Computed values

Formula, Case, Method, Remark, Result
amorphous GeS2, "reaction S-S + HBr → S-Br + H-S of one molecule with one S-S bond, at one 2.06 Å bond picked for a low product, with the attacked S bonded to 1 S and 1 Ge, and the leaving S to 1 S and 1 Ge at an angle of 114° to the bond", PBE0-D3(BJ) on r2SCAN+rVV10 geometries, "barely checked against measurements; a learned potential made the glass; probably about 0.2 eV too low, to judge by coupled cluster on molecules", ETS (vs. free gas + empty glass) 1.34 eV; barrier to reaction from the molecule's energetically most favourable state beside the bond 1.87 eV
amorphous SiO2 surface with an F coverage of 4.1 nm⁻², "etch step (*O)SiF3 + Cl(g) → *O• + SiClF3(g) (Cl• breaking the last Si-O back bond, from the Si side; once the site has reacted with 1 HF), Si site with initial d(Si–F) = 1.56, 1.56, 1.57 Å and d(Si–O) = 1.60 Å, 1.45 nm² supercell", ωB97M-V//r2SCAN+rVV10 with a CCSD(T) cluster correction, "this method missed its lab check on barriers; one patch of a glass that a learned potential made; one site of one small amorphous model; semilocal DFT tends to lower or remove radicals' barriers; the surface is metastable, as it has a lower form; without the halogen atom's spin-orbit coupling", saddle-point energy relative to the separated reactants 1.41 eV
"Si3N4 (amorphous, surface NH2: 4.3 nm⁻², surface NH: 4.3 nm⁻²)", "etch step (*N)3SiF + HF(g) → (*N)2SiF2 + *NH (HF breaking the Si-N back bond, with a neighbouring group of the surface as the proton's relay), fourfold-coordinated Si, initially 1.61 Å from F and 1.74/1.74/1.75 Å from its N neighbors, 1.74 Å bond dissociates, 1.16 nm² simulation cell", r2SCAN+rVV10, "this method missed its lab check on barriers; a higher saddle may lie on the way; its edge-sharing tetrahedra may be unusually reactive; one patch of a glass that a learned potential made; one site of one small amorphous model; the saddle covers only a later part of the step; the surface is metastable, as it has a lower form", saddle-point energy relative to the separated-reactant asymptote 1.03 eV
"SiOCN glass (H atomic fraction 11%, model stoichiometry Si40O40N18C10H14)", "reaction Si-C + HCl → Si-Cl + H-C of one molecule with one Si-C bond, for a representative 2.02 Å bond between the Si under attack (bound to 2 O, 2 C) and the leaving-group C (bound to 4 Si, at 100°, 110° and 122° to the bond)", r2SCAN on r2SCAN+rVV10 geometries, "barely checked against measurements; the glass is a bond-switching model; other bonds change too; probably about 0.2 eV too low, to judge by coupled cluster on molecules; the highest of 2 saddles", ETS (vs. free gas + empty glass) 2.04 eV; barrier to reaction from the molecule's energetically most favourable state beside the bond 2.17 eV
non-crystalline Al2SiO5, "reaction Si-O + HCl → Si-Cl + H-O of one molecule with one Si-O bond, averaged over 2 representative bonds", PBE0-D3(BJ) on r2SCAN+rVV10 geometries, "barely checked against measurements; a learned potential made the glass; probably about 0.2 eV too low, to judge by coupled cluster on molecules; the search is unsure in glasses with a metal; many such bonds gave no path; the molecule may have easier ways to react; at some sites it includes a lasting rearrangement of the glass", ETS (vs. free gas + empty glass) 2.09 eV
silicon-rich hydrogenated amorphous silicon nitride (SiN:H) with 13% H (modelled as Si52N56H16), "reaction Si-N + HBr → Si-Br + H-N of one molecule with one Si-N bond, at one 1.78 Å bond picked for a low transition state, with the attacked Si bonded to 3 N and 1 Si, and the leaving N to 3 Si at angles of 103° and 113° to the bond", r2SCAN+rVV10, "barely checked against measurements; the glass is a bond-switching model; probably about 0.2 eV too low, to judge by coupled cluster on molecules; the attacked bond doesn't fully break", ETS (vs. free gas + empty glass) -0.30 eV
otherwise hydrogen-terminated diamond(111), "reaction NH3(g) → NH2* + H* (dissociative adsorption) at two neighbouring top atoms (bare C and bare C), slab model with a 0.88 nm² lateral cell", rev-vdW-DF2//r2SCAN+rVV10, r2SCAN+rVV10 missed its lab check on barriers; a spin crossing wasn't calculated; a structure isn't fully relaxed; its electronic state is in doubt, ΔETS with reactants at infinite separation as reference 0.19 eV
amorphous As2Se3, "reaction Se-Se + HF → Se-F + H-Se of one molecule with one Se-Se bond, at one 2.35 Å bond picked for a low transition state, with the attacked Se bonded to 1 Se and 1 As, and the leaving Se to 1 Se and 1 As at an angle of 92° to the bond", r2SCAN on r2SCAN+rVV10 geometries, "barely checked against measurements; a learned potential made the glass; other bonds change too; probably about 0.2 eV too low, to judge by coupled cluster on molecules; the highest of 2 saddles; the attacked bond doesn't fully break; a higher saddle may lie on the way", ETS (vs. free gas + empty glass) 1.63 eV; barrier to reaction from the molecule's energetically most favourable state beside the bond 1.93 eV
"GaN(0001) with every top Ga atom capped, three in four by OH and one in four by H2O", "reaction O-H* + Si2Cl6 → O-Si(SiCl3)Cl2* + HCl (first ligand exchange; SiCl3 = trichlorosilyl), slab model with a 1.05 nm² lateral cell", HSE06-D3(BJ)//r2SCAN+rVV10, r2SCAN+rVV10 missed its lab check on barriers; the polar slab has an unscreened field, "ΔETS with reactants at infinite separation as reference -0.07 eV; max(Ej − Ei) over all states i and later states j of the reaction path, including the desorbed state 0.84 eV"
amorphous CaMgSi2O6, "reaction Ca-O + H2 → Ca-H + H-O of one molecule with one Ca-O bond, lowest found in a search over such bonds", r2SCAN+rVV10, "barely checked against measurements; a learned potential made the glass; probably about 0.2 eV too low, to judge by coupled cluster on molecules; the search is unsure in glasses with a metal; the attacked bond doesn't fully break", ETS (vs. free gas + empty glass) 0.88 eV
methylated silica glass (SiCOH) with equal numbers of methyl groups and Si atoms (simulation cell Si22C22O33H66), "reaction Si-O + H2S → Si-SH + H-O of one molecule with one Si-O bond, single site chosen for a low-energy transition state: bond length 1.64 Å, Si under attack with 3 O and 1 C neighbors, departing O with 2 Si neighbors and a bond angle of 127°", r2SCAN+rVV10, "barely checked against measurements; the glass is a bond-switching model; probably about 0.2 eV too low, to judge by coupled cluster on molecules", ETS (vs. free gas + empty glass) 1.32 eV; barrier to reaction from the molecule's energetically most favourable state beside the bond 1.75 eV
non-crystalline TeO2, "reaction Te-O + HF → Te-F + H-O of one molecule with one Te-O bond, search over bonds of this kind, lowest result", r2SCAN+rVV10, "barely checked against measurements; a learned potential made the glass; probably about 0.2 eV too low, to judge by coupled cluster on molecules; the molecule may have easier ways to react", ETS (vs. free gas + empty glass) -0.26 eV
fluorinated silica glass (SiOF) at 7 at.% F (simulated as Si36F8O68), "reaction Si-O + H2S → Si-SH + H-O of one molecule with one Si-O bond, at one 1.59 Å bond picked as typical, with the attacked Si bonded to 1 F and 3 O, and the leaving O to 2 Si at an angle of 153° to the bond", r2SCAN on r2SCAN+rVV10 geometries, "barely checked against measurements; the glass is a bond-switching model; probably about 0.2 eV too low, to judge by coupled cluster on molecules; the attacked bond doesn't fully break", ETS (vs. free gas + empty glass) 2.36 eV; barrier to reaction from the molecule's energetically most favourable state beside the bond 2.35 eV
non-crystalline Ta3N5, "reaction Ta-N + NH3 → Ta-NH2 + H-N of one molecule with one Ta-N bond, breaking one 1.97 Å bond, chosen for its low saddle-point energy, between an attacked Ta with 5 N ligands and a leaving N linking 3 Ta at 100° and 135° to the bond", r2SCAN+rVV10, "barely checked against measurements; a learned potential made the glass; other bonds change too; probably about 0.2 eV too low, to judge by coupled cluster on molecules; the search is unsure in glasses with a metal; the attacked bond doesn't fully break", ETS (vs. free gas + empty glass) 0.38 eV
"hydroxylated β-Ga2O3(010), with 5.8 terminal OH and 5.8 bridging OH per nm²", "reaction O-H* + In(NMe2)3 → O-In(NMe2)2* + HNMe2 (first ligand exchange), 1.37 nm² cell", HSE06-D3(BJ)//r2SCAN+rVV10, r2SCAN+rVV10 missed its lab check on barriers; a barrierless path may exist, ΔETS with reactants at infinite separation as reference -1.80 eV; reverse barrier from the adsorbed products 0.02 eV
"hydrogenated amorphous silicon carbide (a-SiC:H, 42 at.% H, Si40C44H60 cell)", "reaction Si-C + HBr → Si-Br + H-C of one molecule with one Si-C bond, scissile Si–C bond of 1.88 Å, picked for low TS energy, attacked Si bound to 3 C and 1 Si, leaving C bound to 2 H and 2 Si at angles of 111°, 111° and 112° to the bond", PBE0-D3(BJ) on r2SCAN+rVV10 geometries, "barely checked against measurements; the glass is a bond-switching model; probably about 0.2 eV too low, to judge by coupled cluster on molecules", ETS (vs. free gas + empty glass) 0.52 eV; barrier to reaction from the molecule's energetically most favourable state beside the bond 0.87 eV
non-crystalline ZnSnO3, "reaction Sn-O + H2 → Sn-H + H-O of one molecule with one Sn-O bond, at one 1.96 Å bond chosen for a low-lying TS, where the attacked Sn has 5 O neighbors and the leaving O has 2 Zn and 1 Sn, at 104° and 124° to the bond", r2SCAN on r2SCAN+rVV10 geometries, "barely checked against measurements; a learned potential made the glass; probably about 0.2 eV too low, to judge by coupled cluster on molecules; the search is unsure in glasses with a metal; reducing the cations instead may be far more favourable; the attacked bond doesn't fully break; the energy may include a settling of the glass; a higher saddle may lie on the way", ETS (vs. free gas + empty glass) 1.27 eV
"mono-H-terminated Si(111), one H per top-layer Si", "etch step (*Si)2SiI2 + I(g) → (*Si)SiI3 + *Si• (I• breaking the Si-Si back bond; once the site has reacted with 1 HI), periodic surface cell, 1.15 nm² in area", HSE06-D3(BJ)//r2SCAN+rVV10, this method missed its lab check on barriers; a barrierless path may exist; a lower path may exist; its electronic state is in doubt; semilocal DFT tends to lower or remove radicals' barriers; the path was followed in a higher electronic state; without the halogen atom's spin-orbit coupling, saddle-point energy relative to the separated reactants 0.22 eV
Ge(100)-2×1 with each dimer capped by one OH and one H and all OH aligned along one side of the row, "etch step (*Ge)2(*GeH)Ge(OH) + HCl(g) → (*Ge)2GeCl(OH) + *GeH2 (HCl breaking the Ge-Ge dimer bond), at the Ge coordinated before reaction to one O (1.80 Å) and three Ge (2.44, 2.45, 2.51 Å), the 2.51 Å bond breaking, 1.28 nm² cell", HSE06-D3(BJ)//r2SCAN+rVV10 with a ωB97M-V cluster correction, r2SCAN+rVV10 missed its lab check on barriers; a higher saddle may lie on the way; a lower path may exist, saddle-point energy relative to the separated-reactant asymptote 1.19 eV; reverse activation barrier 1.92 eV
"hydroxylated wurtzite ZnO(0001), with 5.6 bridging OH per nm²", "reaction O-H* + GaEt3 → O-GaEt2* + C2H6 (first ligand exchange), 1.08 nm² cell", RPBE//r2SCAN+rVV10, r2SCAN+rVV10 missed its lab check on barriers; the polar slab has an unscreened field, ΔETS with reactants at infinite separation as reference 0.54 eV; reverse barrier (largest rise from a minimum to a saddle) 1.50 eV
non-crystalline Hf2Si2O5N2, "reaction Si-N + H2 → Si-H + H-N of one molecule with one Si-N bond, one site picked for a low product, d(Si–N) = 1.78 Å, CN(attacked Si) = 3 O + 1 N, CN(leaving N) = 3 Si, ∠Si–N–Si = 116° and 120° to this bond", rev-vdW-DF2 on r2SCAN+rVV10 geometries, "barely checked against measurements; a learned potential made the glass; probably about 0.2 eV too low, to judge by coupled cluster on molecules; the search is unsure in glasses with a metal", ETS (vs. free gas + empty glass) 1.52 eV; barrier to reaction from the molecule's energetically most favourable state beside the bond 1.09 eV
fluorinated bixbyite In2O3(111) with 3.4 F/nm², "ligand transfer F* + Ga(NMe2)3 → NMe2* + GaF(NMe2)2, which hands NMe2 to a top In atom (originally bonded to 3 O and 3 F), periodic surface cell, 1.78 nm² in area", RPBE//r2SCAN+rVV10, r2SCAN+rVV10 missed its lab check on barriers; a higher saddle may lie on the way, saddle-point energy relative to the separated reactants 1.86 eV
non-crystalline La2Si2O7, "reaction La-O + H2S → La-SH + H-O of one molecule with one La-O bond, one typical site: 2.43 Å bond, attacked La with 6 O neighbors, leaving O with 1 Si and 2 La neighbors, angles to the bond 116° and 136°", PBE0-D3(BJ) on r2SCAN+rVV10 geometries, "barely checked against measurements; a learned potential made the glass; other bonds change too; probably about 0.2 eV too low, to judge by coupled cluster on molecules; the search is unsure in glasses with a metal; the attacked bond doesn't fully break; a higher saddle may lie on the way", ETS (vs. free gas + empty glass) 1.35 eV; barrier to reaction from the molecule's energetically most favourable state beside the bond 0.70 eV
"amorphous Si2N2O with 1.7 NH2, 3.4 OH and 3.4 NH per nm²", "etch step (*N)(*O)2SiF + HF(g) + NH3(g) → (*N)(*O)SiF2 + *OH + NH3(g) (HF breaking the Si-O back bond, with NH3 as the proton's relay), at the Si that starts bonded to F at 1.59, O at 1.62, O at 1.62 and N at 1.70 Å, whose 1.62 Å bond breaks, 1.18 nm² cell", RPBE//r2SCAN+rVV10, "r2SCAN+rVV10 missed its lab check on barriers; a higher saddle may lie on the way; its edge-sharing tetrahedra may be unusually reactive; one patch of a glass that a learned potential made; one site of one small amorphous model; the saddle covers only a later part of the step; the surface is metastable, as it has a lower form", saddle-point energy relative to the separated-reactant asymptote 0.10 eV
amorphous GeO2, "reaction Ge-O + HCl → Ge-Cl + H-O of one molecule with one Ge-O bond, mean over 3 typical bonds", PBE0-D3(BJ) on r2SCAN+rVV10 geometries, "barely checked against measurements; a learned potential made the glass; probably about 0.2 eV too low, to judge by coupled cluster on molecules; at some sites the attacked bond doesn't fully break; a higher saddle may lie on the way; at some sites a higher saddle may lie on the way", ETS (vs. free gas + empty glass) 0.79 eV; barrier to reaction from the molecule's energetically most favourable state beside the bond 1.08 eV
non-crystalline Zn2SiO4, "reaction Zn-O + H2 → Zn-H + H-O of one molecule with one Zn-O bond, a single bond of length 3.36 Å selected for low TS energy, target Zn bound to 3 O, departing O bound to 1 Si plus 2 Zn at 65°, 113° and 139° from the bond", rev-vdW-DF2 on r2SCAN+rVV10 geometries, "barely checked against measurements; a learned potential made the glass; other bonds change too; probably about 0.2 eV too low, to judge by coupled cluster on molecules; the search is unsure in glasses with a metal; reducing the cations instead may be far more favourable; the attacked bond doesn't fully break; a higher saddle may lie on the way; counted from a lower form of the glass", ETS (vs. free gas + empty glass) 0.05 eV